First-principles data

When Ca2Ge3O8(31-1) surface (C2/m, no. 12) is calculated with HSE06, as a correction to r²SCAN, the HSE06-calculated ionization energy (IE) is 7.94 eV and the HSE06 electron affinity is 2.88 eV. When MgHg4Te5 (I-4m2) is calculated with the study of doping limits (r²SCAN+rVV10, against HSE06's band edges), the n-type doping limit below the conduction band minimum is -0.42 eV and the VBM-referenced Fermi energy at the hole-doping limit is -0.12 eV. When Y6Ni2Pt intermetallic (Immm, no. 71) is calculated with DFT-r2SCAN, the modulus of rigidity (G) is 26 GPa and the Young's modulus E is 70 GPa. We ran PBE0 on Ba16CeHf7O32 (P4/mmm) and found that its average volume per atom is 16.9 Å³ per atom. We ran DFT-r2SCAN on clinohedrite (CaZnSiO4·H2O) and found that its modulus of rigidity (G) is 46 GPa and its Young's modulus E is 120 GPa. When Sc3TaRu4 intermetallic (I4/mmm, no. 139) is calculated with DFT-r2SCAN, the modulus of rigidity (G) is 88 GPa and the Young's modulus E is 226 GPa. When the iron telluride Fe3Te4 (R-3, no. 148) is calculated with DFT-r2SCAN, the calculated band gap is 0.00 eV. We ran DFT-r2SCAN on the manganese aluminum boride Mn2Al2B (Cmcm, no. 63) and found that its net magnetic moment μ is 0.00 μ_B/atom.